Simulation summary

DFT (LDA) run on CaMgMo₂O₁₂Te₂ in P4̄ (remark: doubtful: it includes the strain energy of another functional's geometry) finished: mixing enthalpy with respect to P21212 MgTeMoO₆ and P21212 CaTeMoO₆ = -2.278 meV atom⁻¹
DFT-r2SCAN run on Cu₂LaNi in P1̄ finished: formation energy from the elements = -0.19 eV/atom
optB88-vdW run on Nb6Mo in C2/m, (100) surface, 15.3 Å film (remark: doubtful: it includes the strain energy of another functional's geometry) finished: surface energy γ = 2.45 J/m²
DFT-HSE06 run on Sc2TeSe in R-3m, neutral Se interstitial, 28-atom cell, from the pure elements (remark: doubtful: it includes the strain energy of another functional's geometry) finished: formation enthalpy = 1.87 eV
MACE-MPA-0 (machine-learned potential) run on Rh6Zn5B in Immm finished: formation energy from the elements = -0.32 eV/atom
DFT-HSE06 run on Al₃NiTi₂ (101̄0) surface in P6₃/mmc, 4.4 Å film finished: net magnetic moment μ = 0.45 Bohr magnetons per atom
r2SCAN+SOC run on KSbZn (112̄0) surface in P6̄m2, 6.7 Å film finished: calculated smallest valence-to-conduction band gap at the same k-point = 1.008 eV
DFT-HSE06 run on YSeF in Pnma, neutral Y vacancy, 24-atom cell, from the pure elements (remark: doubtful: it includes the strain energy of another functional's geometry) finished: formation enthalpy = 8.96 eV